* Bi$_2$GaIn$_8$ (C2/m, #12): r2SCAN Drude plasma frequency 5.10 eV, rms electron group velocity at E$_F$ 8.30 ×10⁵ m/s, resistivity–mean free path product (ρλ) 16.7 ×10⁻¹⁶ Ω m², ħω_p,min 4.52 eV, Drude plasma energy (maximum over directions) 5.61 eV, figure of merit ρλ along the optimal transport axis 14.5 ×10⁻¹⁶ Ω m²
* AuPd$_9$Mg$_2$ (P4/mmm, #123): r2SCAN Drude plasma frequency 4.75 eV, rms electron group velocity at E$_F$ 3.81 ×10⁵ m/s, resistivity–mean free path product (ρλ) 10.7 ×10⁻¹⁶ Ω m², ħω_p,min 4.52 eV, Drude plasma energy (maximum over directions) 4.86 eV, figure of merit ρλ along the optimal transport axis 10.3 ×10⁻¹⁶ Ω m²
* PdAgTl$_2$F$_6$ (I4/m, #87): r2SCAN Drude plasma frequency 1.69 eV, rms electron group velocity at E$_F$ 3.54 ×10⁵ m/s, resistivity–mean free path product (ρλ) 66.1 ×10⁻¹⁶ Ω m², ħω_p,min 1.65 eV, Drude plasma energy (maximum over directions) 1.71 eV, figure of merit ρλ along the optimal transport axis 65.0 ×10⁻¹⁶ Ω m²
* Cr$_3$NiAg$_2$Se$_8$ (R$\bar{3}$m, #166): r2SCAN Drude plasma frequency 2.10 eV, rms electron group velocity at E$_F$ 3.41 ×10⁵ m/s, resistivity–mean free path product (ρλ) 39.4 ×10⁻¹⁶ Ω m², ħω_p,min 2.08 eV, Drude plasma energy (maximum over directions) 2.11 eV, figure of merit ρλ along the optimal transport axis 38.4 ×10⁻¹⁶ Ω m²
* Zn$_3$CuSc (P2$_1$/m, #11): r2SCAN Drude plasma frequency 4.50 eV, rms electron group velocity at E$_F$ 5.63 ×10⁵ m/s, resistivity–mean free path product (ρλ) 14.3 ×10⁻¹⁶ Ω m², ħω_p,min 3.52 eV, Drude plasma energy (maximum over directions) 5.16 eV, figure of merit ρλ along the optimal transport axis 10.9 ×10⁻¹⁶ Ω m²
* Pd$_7$Y$_3$P$_4$ (C2/m, #12): r2SCAN Drude plasma frequency 2.54 eV, rms electron group velocity at E$_F$ 2.70 ×10⁵ m/s, resistivity–mean free path product (ρλ) 23.1 ×10⁻¹⁶ Ω m², ħω_p,min 2.09 eV, Drude plasma energy (maximum over directions) 2.92 eV, figure of merit ρλ along the optimal transport axis 18.1 ×10⁻¹⁶ Ω m²
* TiTaCrIr (F-43m): r2SCAN Drude plasma frequency 2.97 eV, rms electron group velocity at E$_F$ 4.65 ×10⁵ m/s, resistivity–mean free path product (ρλ) 28.2 ×10⁻¹⁶ Ω m²
* Au$_6$SrBa$_2$ (P6/mmm, #191): r2SCAN Drude plasma frequency 4.29 eV, rms electron group velocity at E$_F$ 8.24 ×10⁵ m/s, resistivity–mean free path product (ρλ) 22.7 ×10⁻¹⁶ Ω m², ħω_p,min 3.13 eV, Drude plasma energy (maximum over directions) 4.76 eV, figure of merit ρλ along the optimal transport axis 19.0 ×10⁻¹⁶ Ω m²
* Rh$_2$Ni$_3$Ti$_4$ (C2/m, #12): r2SCAN Drude plasma frequency 2.66 eV, rms electron group velocity at E$_F$ 2.13 ×10⁵ m/s, resistivity–mean free path product (ρλ) 16.9 ×10⁻¹⁶ Ω m², ħω_p,min 2.33 eV, Drude plasma energy (maximum over directions) 3.09 eV, figure of merit ρλ along the optimal transport axis 12.7 ×10⁻¹⁶ Ω m²
* Pd$_6$FeY (P4/mmm, #123): r2SCAN Drude plasma frequency 3.77 eV, rms electron group velocity at E$_F$ 3.91 ×10⁵ m/s, resistivity–mean free path product (ρλ) 16.4 ×10⁻¹⁶ Ω m², ħω_p,min 3.54 eV, Drude plasma energy (maximum over directions) 3.88 eV, figure of merit ρλ along the optimal transport axis 15.6 ×10⁻¹⁶ Ω m²
* Bi$_6$ThCe$_2$Ba$_3$ (C2/m, #12): r²SCAN+rVV10 Drude plasma frequency 0.81 eV, rms electron group velocity at E$_F$ 1.91 ×10⁵ m/s, resistivity–mean free path product (ρλ) 156 ×10⁻¹⁶ Ω m², ħω_p,min 0.78 eV, Drude plasma energy (maximum over directions) 0.83 eV, figure of merit ρλ along the optimal transport axis 149 ×10⁻¹⁶ Ω m²
* La4Au5Zn3 (Pm): r2SCAN Drude plasma frequency 3.02 eV, rms electron group velocity at E$_F$ 3.57 ×10⁵ m/s, resistivity–mean free path product (ρλ) 22.0 ×10⁻¹⁶ Ω m², ħω_p,min 2.59 eV, Drude plasma energy (maximum over directions) 3.35 eV, figure of merit ρλ along the optimal transport axis 19.8 ×10⁻¹⁶ Ω m²